First-principles data

compound & space group & functional & K$_{0}$ [GPa] \\
\hline
CrTeSe & P3m1, No. 156 & r²SCAN+rVV10 & 39 \\
Rh$_{5}$AgGa$_{4}$ & P4/mmm, No. 123 & r2SCAN meta-GGA & 192 \\